{"compound": "gaseous BH(tBu)2⁺", "system": "doublet, cation of: bis(tert-butyl)borane", "method": "ωB97X-D3(BJ)", "lowest Hirshfeld spin population on one tert-butyl ligand": 0.10, "highest Hirshfeld spin population on one tert-butyl ligand": 0.70}